Calculated properties

Crystal; Space group; System; Method; Mean distance to the nearest neighbour [Å]; Distance between the film's outermost nuclei [Å]; Shortest distance between two atoms [Å]
(10-10)-oriented CuIn6Sb2 surface; P-62m; 6.8-Å-thick slab; r2SCAN meta-GGA; 2.901; 4.803; 2.851